DFT results

[DD-r2SCAN] monoclinic hafnium dioxide, Cu_Hf center, total magnetic moment 1 μB for q = 0 and 2 μB for q = -1, metastable configuration at q = 0 (remark: the same atoms are lower as another defect; may be a broken-symmetry spin state; the spin is unsure; such values missed their lab check): vertical optical emission energy, conduction band to defect, charge 0 before capture = 4.18 eV